DFT results

Formula	Symmetry	Theory	Result
Ti8MoC6Sb2	Cm	GGA-PBEsol	ΔHf -0.77 eV/atom
Sr2Th2FeIr5	C2/m	r²SCAN	largest site-resolved magnetic moment 3.04 μ_B; saturation magnetization 0.00 T; absolute value of the spin polarization at EF 0.00 %; E(lowest non-FM order) − E(FM) -5 meV per magnetic atom
Cs2HgSiTe4	P2/c	r2SCAN+rVV10	net magnetization 0.00 μ_B/atom
CsBe2Al2SbTe4	P-421m	HSE06+D3	calculated energy gap 1.95 eV